Calculated properties

## IrBa4S6 (space group R-3c, #167)
r2SCAN results
cell volume per atom: 27 Å³ per atom

## In4Rh3 (space group R-3m, #166)
PET-OMat-S (machine-learned potential) results
cell volume per atom: 19 Å³ per atom